Simulation summary

Calculations on interstitial B at the metastable form of the coincidence interface of tetragonal MoSi2(110) with O-terminated α-quartz SiO2(0001) (area per solute 1.59 nm², supercell with 9:7 surface cells, rotation angle 19°, in-plane strains in SiO2 of 4.4% and 4%) with RPBE (remark: not checked against measurements; an idealized interface, with no sites tried inside the SiO2; the partner has distorted; the clean interface may be only metastable) yield a lowest segregation energy relative to an interstitial site in bulk MoSi2 (negative = favored) of -1.84 eV.